| formula | symmetry | system | theory | remark | result |
|---|---|---|---|---|---|
| (110)-oriented Ir1 Sr2 surface | Fm$\bar{3}$m, No. 225 | 7.6 Å film | HSE | doubtful: it includes the strain energy of another functional's geometry | specific surface energy 0.6 J/m² |
| Br1 Ca2 Fe1 O3 | P4/nmm, No. 129 | 2D sheet, 1 layer | r²SCAN+rVV10 | not the ground state | theoretical E$_{g}$ 0.0 eV |
| AlB2-type titanium diboride | - | Rh on the Ti site (Rh$_{Ti}$), 1 in 8 | r²SCAN-L | - | substitution energy E$_{sub}$ 4.0 eV |
| C2 Mn1 Y1 | P6$_{3}$/mmc, No. 194 | neutral C vacancy (V$_{C}$), 32-atom cell | r²SCAN | - | mean radial displacement of the defect's first coordination shell (positive outward) 0.067 Å; displacement d$_{max}$ of the most displaced host atom 0.097 Å |